{"compound": "[TiF(H2O)5]³⁺(aq)", "system": "octahedral, singlet", "method": "B3LYP-D4/C-PCM with no outer waters", "Ti–F bond length [angstrom]": 1.748, "shortest Ti–O(aqua) bond length [angstrom]": 1.974, "max. titanium–water bond length r(Ti–Ow) [angstrom]": 2.034}